DFT results

At the r²SCAN level, the (10-10) surface of LaYPt2Ga2 (space group P-3m1) (ending in LaY over PtGa and, on the other side, ending in PtGa over PtGa) shows a mean surface energy of 1.47 J/m² and a mean tensile surface stress averaged over directions of 0.5 N/m.
According to r²SCAN+rVV10, the (101) surface of Ba7SnBi2O2 (space group I4/mmm) (ending in half a plane of BaO over Ba) has a mean surface energy of 0.69 J/m² and a mean tensile surface stress averaged over directions of 0.5 N/m.
At the r²SCAN level, a (110)-oriented surface of Fe5Si3 (space group Im-3m, No. 229) (Fe3Si termination above Fe2Si2 and, on the other side, Fe2Si2 termination above Fe3Si) shows a mean surface energy of 2.02 J/m² and a mean tensile surface stress averaged over directions of 1.4 N/m.
According to r²SCAN, a (01-12)-oriented surface of Ca3ScAl8 (space group R3m, No. 160) (2 Ca termination above 2 Al and, on the other side, 6 Al termination above CaSc) has a mean surface energy of 1.05 J/m² and a mean tensile surface stress averaged over directions of 1.5 N/m.
At the r²SCAN level, the (100) surface of L12 Ni3Pd (space group Pm-3m) (ending in NiPd over 2 Ni and, on the other side, ending in 2 Ni over NiPd) shows a mean surface energy of 2.21 J/m² and a mean tensile surface stress averaged over directions of 2.1 N/m.
At the r²SCAN level, the (01-12) surface of ZnInGaO4 (space group R3m) (ending in half a plane of In over O) shows a mean surface energy of 1.63 J/m² and a mean tensile surface stress averaged over directions of -0.6 N/m.
According to r²SCAN+rVV10, a (11-20)-oriented surface of cinnabar-type mercury selenide (Se termination above 2 Hg and, on the other side, Hg termination above 2 Se and 2 Hg) has a mean surface energy of 0.36 J/m² and a mean tensile surface stress averaged over directions of 0.1 N/m.
According to r²SCAN, a (111)-oriented surface of ScRu3C (space group Pm-3m, No. 221) (C termination above ScRu3 and, on the other side, ScRu3 termination above C) has a mean surface energy of 2.58 J/m² and a mean tensile surface stress averaged over directions of 2.2 N/m.
According to r²SCAN, a (101)-oriented surface of La3Pt2Si2N3 (space group I4/mmm, No. 139) (La termination above N and La and, on the other side, Pt termination above Si) has a mean surface energy of 1.27 J/m² and a mean tensile surface stress averaged over directions of 0.7 N/m.
According to r²SCAN, a (010)-oriented surface of Fe7Al12 (space group P-1, No. 2) (Al termination above Fe, Al, Al and FeAl and, on the other side, Al termination above Fe) has a mean surface energy of 1.74 J/m² and a mean tensile surface stress averaged over directions of 1.5 N/m.
According to r²SCAN, the (10-11) surface of Hf3NbAl8 (space group R3m) (ending in half a plane of Al over Hf, 3 Al, Hf, Al and Nb and, on the other side, ending in half a plane of Al over Hf, 3 Al and Nb) has a mean surface energy of 1.70 J/m² and a mean tensile surface stress averaged over directions of 2.6 N/m.
At the r²SCAN level, the (011) surface of LiLa2HO3 (space group Immm) (ending in LiH over O and, on the other side, ending in O over La) shows a mean surface energy of 0.88 J/m² and a mean tensile surface stress averaged over directions of -0.1 N/m.
At the r²SCAN level, a (110)-oriented surface of magnesium heptaboride (space group Imma, No. 74) (Mg termination above 2 B and, on the other side, 2 B termination above B) shows a mean surface energy of 2.99 J/m², a filled surface states above valence top of 0.51 eV, an empty surface states below conduction bottom of 1.02 eV and a mean tensile surface stress averaged over directions of 1.1 N/m.
At the r²SCAN level, a (10-11)-oriented surface of Ca2Pd3Ge (space group R-3m, No. 166) (Pd termination above Ca and, on the other side, Ca termination above Pd2Ge) shows a mean surface energy of 1.12 J/m² and a mean tensile surface stress averaged over directions of 2.1 N/m.
At the r²SCAN level, a (101)-oriented surface of Ti3Te (space group I-4, No. 82) (Ti termination above Ti and Ti and, on the other side, Te termination above Te and Ti) shows a mean surface energy of 1.21 J/m² and a mean tensile surface stress averaged over directions of 1.6 N/m.
At the r²SCAN+rVV10 level, a (10-11)-oriented surface of Mn3Cr2Te8 (space group P-3m1, No. 164) (2 Te termination above Mn2Cr and, on the other side, 2 Te termination above MnCr) shows a mean surface energy of 0.52 J/m² and a mean tensile surface stress averaged over directions of 0.8 N/m.